When the gas-phase dissociative ionization e⁻ + Et2O → CH3CHOCH2CH3⁺ + H + 2 e⁻ (parent molecule: diethyl ether) is calculated with r2SCAN-D4//ωB97X-D3(BJ), the minimum energy thermochemically required for the reaction at 0 K is 10.00 eV.